Calculated properties

| formula | symmetry | method | result |
|---|---|---|---|
| Rb2Cd3SnP4 | Cm | r2SCAN+rVV10 | partial DOS of Cd 4d states at EF per eV and Cd atom 0.005; partial DOS of Sn 5s states at EF per eV and Sn atom 0.017; partial DOS of Sn 5p states at EF per eV and Sn atom 0.011; partial DOS of P 3p states at EF per eV and P atom 0.071 |
| Ba₂Ag₄GeSb₃ | P4̄m2 | r2SCAN+rVV10 | partial DOS of Ba 5d states at EF per eV and Ba atom 0.26; partial DOS of Ag 4d states at EF per eV and Ag atom 0.097; partial DOS of Ge 4s states at EF per eV and Ge atom 0.016; partial DOS of Ge 4p states at EF per eV and Ge atom 0.61; partial DOS of Sb 5s states at EF per eV and Sb atom 0.018; partial DOS of Sb 5p states at EF per eV and Sb atom 0.53 |
| Mo₃N₂ | R3̄m | DFT (r2SCAN) | partial DOS of Mo 4d states at EF per eV and Mo atom 0.75; partial DOS of N 2p states at EF per eV and N atom 0.11 |
| CaMg2Cu2Si2 | R-3m | DFT (r2SCAN) | partial DOS of Ca 3d states at EF per eV and Ca atom 0.34; partial DOS of Cu 3d states at EF per eV and Cu atom 0.064; partial DOS of Si 3p states at EF per eV and Si atom 0.23 |
| Ba₅In₄ | C2/m | DFT (r2SCAN) | partial DOS of Ba 5d states at EF per eV and Ba atom 0.69; partial DOS of In 5s states at EF per eV and In atom 0.026; partial DOS of In 5p states at EF per eV and In atom 0.66 |
| Sr₂AgIn | P2₁/m | DFT (r2SCAN) | partial DOS of Sr 4d states at EF per eV and Sr atom 0.51; partial DOS of Ag 4d states at EF per eV and Ag atom 0.049; partial DOS of In 5s states at EF per eV and In atom 0.022; partial DOS of In 5p states at EF per eV and In atom 1.18 |
| TmNi₄Cd | F4̄3m | DFT (r2SCAN) | partial DOS of Tm 5d states at EF per eV and Tm atom 0.20; partial DOS of Ni 3d states at EF per eV and Ni atom 0.81; partial DOS of Cd 4d states at EF per eV and Cd atom 0.006 |
| Nb₂S₃ | C2/m | DFT (r2SCAN) | partial DOS of Nb 4d states at EF per eV and Nb atom 0.69; partial DOS of S 3p states at EF per eV and S atom 0.12 |
| YbMo₆Se₈ | R3̄ | DFT (r2SCAN) | partial DOS of Yb 5d states at EF per eV and Yb atom 0.14; partial DOS of Yb 4f states at EF per eV and Yb atom 4.44; partial DOS of Mo 4d states at EF per eV and Mo atom 0.89; partial DOS of Se 4p states at EF per eV and Se atom 0.32 |
| SrMg₂Si₂ | P2₁/m | DFT (r2SCAN) | partial DOS of Sr 4d states at EF per eV and Sr atom 0.14; partial DOS of Si 3p states at EF per eV and Si atom 0.25 |
| Sc₂V₂Ge₂C | I4/mmm | DFT (r2SCAN) | partial DOS of Sc 3d states at EF per eV and Sc atom 0.87; partial DOS of V 3d states at EF per eV and V atom 0.62; partial DOS of Ge 4s states at EF per eV and Ge atom 0.005; partial DOS of Ge 4p states at EF per eV and Ge atom 0.11; partial DOS of C 2p states at EF per eV and C atom 0.038 |
| Ni2AsS2 | P63/mmc | r2SCAN+rVV10 | partial DOS of Ni 3d states at EF per eV and Ni atom 0.37; partial DOS of As 4s states at EF per eV and As atom 0.012; partial DOS of As 4p states at EF per eV and As atom 0.11; partial DOS of S 3p states at EF per eV and S atom 0.39 |
| LaHfSn | P4/nmm | DFT (r2SCAN) | partial DOS of La 5d states at EF per eV and La atom 0.48; partial DOS of La 4f states at EF per eV and La atom 0.055; partial DOS of Hf 5d states at EF per eV and Hf atom 0.83; partial DOS of Sn 5s states at EF per eV and Sn atom 0.008; partial DOS of Sn 5p states at EF per eV and Sn atom 0.13 |
| Cu₃V₄Se₈ | Cm | DFT (r2SCAN) | partial DOS of Cu 3d states at EF per eV and Cu atom 0.099; partial DOS of V 3d states at EF per eV and V atom 0.46; partial DOS of Se 4p states at EF per eV and Se atom 0.10 |
| Zr2WB6 | P6/mmm | DFT (r2SCAN) | partial DOS of Zr 4d states at EF per eV and Zr atom 0.42; partial DOS of W 5d states at EF per eV and W atom 0.90; partial DOS of B 2p states at EF per eV and B atom 0.091 |
| TbNiZn | P-62m | DFT (r2SCAN) | partial DOS of Tb 5d states at EF per eV and Tb atom 0.93; partial DOS of Ni 3d states at EF per eV and Ni atom 0.45; partial DOS of Zn 3d states at EF per eV and Zn atom 0.010 |